LAK with a full core hole on r²SCAN geometries gives an O atom (of a hydroxyl; neighbours Ga at 2.07 Å (which has 5 O), In at 2.23 Å (6 O), In at 2.25 Å (5 O); H at 0.978 Å; 0.98 Å from the defect) at interstitial H (charge +1; as a hydroxyl; nearest metals Ga at 2.5 Å, In at 2.7 Å, Zn at 2.7 Å, In at 2.9 Å and Ga at 2.9 Å) in a-In–Ga–Zn–O with cation ratio In:Ga:Zn = 1:2:1 (remark: such values missed their lab check; a learned potential made the glass) an oxygen K-edge absorption threshold shift ΔE relative to the same atom in the absence of the defect of 2.16 eV and a change in oxygen K-edge X-ray absorption centroid energy from that of the same atom without the defect of 0.90 eV. PBEsol + dilute-defect thermodynamics gives AlIr (Pm-3m) (0.2 at.% excess Ir) (remark: the same calculation in r2SCAN missed its lab check on diffusion in compounds; pairs of vacancies form at almost no cost in this crystal; a lower path may exist) a total effective activation energy for diffusion by vacancy pairs (divacancies) at 300 °C, formation plus migration of 3.34 eV and an apparent activation energy for interstitial-mediated diffusion at 300 °C, Al interstitial, formation plus migration of 9.00 eV. HSE06 ΔSCF on r²SCAN+rVV10 geometries gives a Cl atom (in Cl2H2NZr; bonded to Zr; one of 2 alike) of the adsorbed product of the step O-ZrCl3* + NH3 → O-ZrCl2(NH2)* + HCl (earlier: ZrCl4 binds at O-H and loses Cl as HCl) on silanol-terminated SiO2 (α-cristobalite, (101) face) with 4.9 single ≡Si–OH sites per nm² (coverage 0.61 per nm²) (remark: not checked against measurements; the product may have lower forms) a Cl 2p3/2 CLS vs. Zr-bonded Cl in gas-phase ZrCl4 of -1.32 eV. DFT-r2SCAN predicts that an O atom (bonded to 1 In and 2 Ga; 2.69 Å from the defect) at interstitial H (charge -1; as a hydroxyl; nearest metals Ga at 2.4 Å, In at 2.4 Å, Ga at 2.6 Å, Ga at 2.7 Å and Ga at 3.3 Å) in a-In–Ga–Zn–O with cation ratio In:Ga:Zn = 1:4:1 (remark: not checked against measurements; a learned potential made the glass; metals trap two of the electrons, and in HSE06 such forms are almost never as stable as charge +1; includes a lasting rearrangement of the glass; without the cell's charged background, about 0.2 eV higher per unit of positive charge; with the core hole its sign may differ) has an initial-state O 1s core-level binding energy shift relative to the O average in the defect-free film of -0.47 eV and an initial-state chemical shift of the O 1s XPS binding energy from the same atom's defect-free value of -0.75 eV. harmonic transition-state theory on rev-vdW-DF2 predicts that the reaction SiH(CH3)3* → SiH(CH3)2* + CH3* on Ru(0001) precovered with 11.8 Si per nm² (1.02 nm² cell) (remark: this method missed its lab check on clean surfaces' barriers; the surface itself rearranges; the layer rearranges into a lower form than its reference; the barrier may be too high, as the path starts above the reactants' lowest state; counts from the reactant's rearranged layer; the top may be too high, as its layer is in a higher form than the reactant's; may be too fast, as any rise to the separated fragments isn't counted) has a decadic logarithm of the forward rate coefficient in s⁻¹ at 200 °C of -2.6, a decadic logarithm of the forward rate coefficient in s⁻¹ at 300 °C of -0.2 and a decadic logarithm of the forward rate coefficient in s⁻¹ at 400 °C of 1.6. RPBE//rev-vdW-DF2 gives the Co(0001)-mediated conversion of the BOC(CH3)(CHC(CH3)(O)) adsorbate to acetylacetonate and B adspecies (acac: acetylacetonate) (remark: only an estimate, as no saddle converged) a forward activation barrier from the adsorbed reactant of 2.00 eV. DFT-r2SCAN predicts that Pt (Fm-3m) (in shear on (001) along [100], other stresses relaxed) (remark: a lower, probably false magnetic state was set aside) has a lowest phonon frequency at 4.4% shear strain (small-supercell wavevectors, translational modes excluded, negative if imaginary) of 2.00 THz. DD-PBE0 on HSE06 geometries gives cobalt in an interstitial position (Co_i) in monoclinic HfO2 (charge +1, spin 1, about Ci symmetry, nucleus: Hf with 7 O at 2.08 to 2.26 Å and 1 Co at 2.48 Å, 2.48 Å from the atom with the most spin, mean of 2 alike) a Voronoi spin population of the atom of -0.025 electrons. RPBE gives a cluster of 4 Al atoms on TiN(111) where the next N layer is replaced in full by O (lowest form found, unreacted with the surface) (remark: the same calculation in r2SCAN+rVV10 missed its lab check; a larger cell may hold a lower, longer shape; an idealized termination) an island binding energy per atom with respect to well-separated adatoms (> 0 if bound) of -0.04 eV, a ΔE for detaching one adatom to infinite separation on the surface of 0.29 eV, an energy per atom above the bulk-metal reference of 0.19 eV, a binding energy per atom relative to free atoms (positive = bound) of 2.97 eV and a reaction energy for dissociation into adsorbed fragments of 2 and 2 atoms of 0.36 eV. optB88-vdW//rev-vdW-DF2 predicts that NbF5 adsorbed on Si-terminated NbSi2(10-12) (remark: the same calculation in rev-vdW-DF2 missed its lab check) has an adsorption energy E_ads (negative = bound) of -0.78 eV and a formation energy relative to Nb(s), HF(g) and H2(g) of -5.87 eV. r²SCAN ΔSCF gives a Zn atom (neighbours O at 1.96, 1.99, 2.01 and 2.38 Å; H at 1.66 Å; nearest metal Ga at 2.94 Å; 1.66 Å from the defect) at an O vacancy holding one H (charge -1; as H on metal; the missing O was bonded to 2 In and 2 Zn; nearest metals Zn at 2.0 Å, In at 2.3 Å, In at 2.4 Å, Ga at 2.5 Å and Zn at 2.6 Å) in a-In–Ga–Zn–O with cation ratio In:Ga:Zn = 3:1:1 (remark: not checked against measurements; a learned potential made the glass; it may ionize in a larger cell; metals trap two of the electrons, and in HSE06 such forms are almost never as stable as charge +1; without the cell's charged background, about 0.2 eV higher per unit of positive charge) a Zn 2p BE shift vs. mean Zn BE of the defect-free film of -0.04 eV. ωB97M-V//ωB97X-D3(BJ) gives MnO(OH) → MnO + OH (gas phase) (remark: not checked against measurements; spin-contaminated) a bond dissociation energy (BDE) at 0 K of 3.75 eV. transition-state theory on r²SCAN+rVV10 predicts that tris(dimethylamino)silane adsorbed on a full inhibitor layer of aniline (bound by aniline → C6H6N* + ½ H2; 2.0 per nm²) on bare W(110) (1.48 nm² cell, gas at 10 Pa) (remark: not checked against measurements; its electronic state is in doubt; with estimated vibrations) has a lg θ_eq for molecular adsorption at 250 °C, with no reactions considered of -5.8. DLPNO-CCSD(T)/CBS//B3LYP-D4 plus ωB97M-V/SMD solvation predicts that the aqueous-phase reaction between HBr and InCl2(PH2)(H2O) forming PH3 and InBrCl2(H2O) (undissociated molecules at 1 mol/L in pure water, no explicit solvent) (remark: checked against only a few measurements) has a ΔG_rxn at 25 °C of -65.2 kJ mol⁻¹. r²SCAN + T-matrix and Boltzmann transport gives carbon incorporated on the phosphorus sublattice (C_P) in InP (charge -1, no free-carrier scattering, 1e20 defects/cm³) (remark: this method missed its lab check on dopants that give free carriers; the defect's scattering is probably a little low) a lattice contribution to the thermal conductivity at 200 K of 60.6 W/(m K), a lattice contribution to the thermal conductivity at 400 K of 30.4 W/(m K) and a lattice contribution to the thermal conductivity at 600 K of 19.1 W/(m K). ωB97M-V//ωB97X-D3(BJ) gives the gas-phase dissociation Y(EtCp)⁺ (rearranged) → Y + EtCp⁺ (remark: not checked against measurements; an atom's spin-orbit lowering may be too small; a ground state's spin is unsure) an E_diss at 0 K of 6.62 eV. HSE06 ΔSCF on r²SCAN+rVV10 geometries gives a surface Zn atom (bonded to 3 O, and to O of the adsorbate; 1.6 Å below the adsorbate-free surface's top heavy atom) beside reacted acetic acid (split into C2H3O2 (on In and Zn) and H (on O)) on clean a-InGaZnO4 slab (coverage 0.86 per nm²) (remark: its lab check passed, but had no case like this; one small patch, and a learned potential made the glass; its calibration, in a metal, may not carry over; other products may be lower) a Zn 2p3/2 BE (vs. E_vac of the adsorbate-free surface, one-point calibration to experiment) of 1027.87 eV. HSE06-D3(BJ)//r²SCAN+rVV10 gives the reaction O-H* + HfCl4 → O-HfCl3* + HCl at a full inhibitor layer of aniline (bound by aniline + OH* → C6H6N* + H2O; 4.2 per nm²), less one molecule per cell, on Cu2O(100) with 5.6 bridging OH per nm² (a model of copper's native oxide) (1.43 nm² cell) (remark: not checked against measurements) a TS energy relative to separated reactants of -0.58 eV, an energy barrier with respect to the adsorbed state of 0.82 eV, a shift of the transition-state energy by the inhibitor, inhibited less uninhibited surface, each at its best site of 0.34 eV, an energy change of reaction from isolated reactants to adsorbed products of -0.73 eV and an energy of the separated products relative to the separated reactants of -0.67 eV. r²SCAN+rVV10//PBE0-D3(BJ) predicts that the gas-phase reaction CH3CH2CH2CH2CH3 → CH3CH2CH2CH2 + CH3 (remark: not checked against measurements) has a 298 K enthalpy of reaction of 337.8 kJ mol⁻¹. transition-state theory with Eckart tunneling on PW6B95-D3(BJ)//ωB97X-D3(BJ) predicts that the gas-phase reaction Al(CH3CH(CH3)O)(CH3)2 + Si(O)(OSiH3)3 → Al(CH3CH(CH2)O)(CH3)2 + Si(OH)(OSiH3)3 (second reactant: a molecular model of a non-bridging oxygen, which is an Si-O radical; surface modeled: silica) (remark: not checked against measurements; in ωB97M-V at 300 °C it's limited by collisions, so only an upper bound; the pair has a much lower bound form, so the molecule may stay on the site instead; overstated, as the saddle lies below the reactants; the pair may be trapped as a complex) has a base-10 logarithm of the limiting high-pressure rate constant k_∞ in cm³ molecule⁻¹ s⁻¹ at 100 °C of -9.6, a base-10 logarithm of the limiting high-pressure rate constant k_∞ in cm³ molecule⁻¹ s⁻¹ at 200 °C of -9.5, a base-10 logarithm of the limiting high-pressure rate constant k_∞ in cm³ molecule⁻¹ s⁻¹ at 300 °C of -9.5 and a base-10 logarithm of the limiting high-pressure rate constant k_∞ in cm³ molecule⁻¹ s⁻¹ at 400 °C of -9.5. LDA on r²SCAN geometries gives slip by [001] on (100) in CuZn (Pm-3m) (remark: not checked against measurements) an unstable SFE with out-of-plane relaxation only of 1212 mJ/m². ωB97M-V/SMD//B3LYP-D4 gives the second transition state in the aqueous oxidation of the Si-Si bond of Si(SiH3)2(OH)-SiH3 (a cluster model of silicon) by H2O2 (1 further explicit water, etchant at 1 mol/L, multistep oxidation; at this point: Si-O forms, Si-Si breaks, O-O breaks and 2 H transfers) a Si-Si WBO (bond to leaving group) of 0.79, a charge of the central Si in Knizia's intrinsic atomic orbital scheme of 0.76 e and an IAO partial charge of the leaving silicon atom of 0.34 e. DFT-PBEsol gives antipolar Pbca Hf0.5Zr0.5O2 with a cation-site Si fraction of 6.25% and an uncompensated O-site vacancy fraction of 3.12% (stress-free, one quasi-random Hf15Zr15Si2O62 cell) (remark: not checked against measurements) a smallest pseudocubic lattice constant of 5.000 Å, an intermediate-length cell edge in the pseudocubic setting of 5.046 Å and a long-axis lattice parameter of the pseudocubic cell of 5.208 Å. LAK on r²SCAN geometries gives a Zn atom (bonded to 5 O; 3.91 Å from the defect) at an O vacancy holding one H (charge -1; as H on metal; the missing O was bonded to 1 In and 3 Zn; nearest metals In at 1.4 Å, Zn at 1.8 Å, Zn at 2.1 Å, Zn at 2.7 Å and Zn at 3.3 Å) in amorphous In-Zn mixed oxide with a molar In-to-Zn ratio of 1:3 (remark: such values missed their lab check; a learned potential made the glass; it may ionize in a larger cell; metals trap two of the electrons, and in HSE06 such forms are almost never as stable as charge +1) a ⁶⁷Zn quadrupole coupling C_Q (eQV_zz/h) of 20.4 MHz. r²SCAN+rVV10 gives pseudomorphic Pd/Rh(100) (remark: this method missed its lab check on wetting; this method wrongly makes the bulk metal magnetic) a ΔE_f (ML 1) per atom vs. unstrained bulk metal, negative for wetting of -0.34 eV, a differential formation energy per atom of monolayer 2 (reference: unstrained bulk metal) of 0.00 eV, a differential formation energy per atom of monolayer 3 (reference: unstrained bulk metal) of 0.05 eV and a Δγ = (E_ML/sub − E_sub − N E_bulk)/A of -0.77 J/m^2. DFT-r2SCAN predicts that an In atom (bonded to 6 O at 2.09 to 2.60 Å) in a-In–Ga–Zn–O with cation ratio In:Ga:Zn = 5:1:6 (defect-free, quenched sample 1) (remark: such values missed their lab check, which had only other elements; a learned potential made the glass) has a ¹¹⁵In C_Q of 222 MHz and an EFG tensor asymmetry of 0.71. r²SCAN+rVV10 predicts that the reaction [C4H9O3P]H* + MoCl5 → [C4H9O3P]MoCl4* + HCl at a full inhibitor layer of butylphosphonic acid (bound by BuPO3H2 + OH* → PC4H10O3* + H2O; 4.7 per nm²), less one molecule per cell, on OH-terminated amorphous Ta2O5 (4.7 OH nm⁻²) (1.27 nm² cell) (remark: not checked against measurements; a chelated product may be lower; one patch of a glass that a learned potential made; the reference layer relaxed to a lower form; the separated products may be too high; the slab has a lower form) has an energy of the separated products relative to the separated reactants of -0.27 eV. DFT-r2SCAN predicts that Pt2ScSi (Cmcm) (r2SCAN structure, axes a < c < b) has a ballistic conductance per unit area across the (111) plane of 0.417 ×10¹⁵ S/m². r²SCAN-D4//ωB97X-D3(BJ) gives the reaction YCl3(CO)(g) → YCl2(CO)(g) + Cl(g) (remark: not checked against measurements) a bond dissociation energy (BDE) at 0 K of 4.85 eV. LAK predicts that interstitial C in a stack of amorphous HfO2 between TiN(001) electrodes with 5.2 extra O per nm² (in the electrode's outer plane at interface 1, 8.6×10¹³ per cm²) (remark: one site in one model; includes another atom's leaving its site; includes a wider rearrangement of the stack; only its sign was checked against measurements) has an electron barrier shift (positive for an increase in effective work function) of -0.06 eV. scalar-relativistic MP2 predicts that an isolated pair of neutral Ar and Au atoms (lowest electronic state found, head-on collision, by centre-of-mass energy) (remark: not checked against measurements) has a minimum interatomic separation R_min in a collision at 1 eV of 2.209 Å, a minimum interatomic separation R_min in a collision at 3 eV of 1.924 Å, a minimum interatomic separation R_min in a collision at 10 eV of 1.637 Å, a minimum interatomic separation R_min in a collision at 30 eV of 1.378 Å, a minimum interatomic separation R_min in a collision at 100 eV of 1.093 Å and a minimum interatomic separation R_min in a collision at 300 eV of 0.854 Å. DFT-r2SCAN gives the asymmetric 61° grain boundary (-5 5 -2)/(-1 1 1) in θ-CuAl2 (remark: not checked against measurements; sensitive to the k-points) a grain boundary energy of 0.25 J/m^2.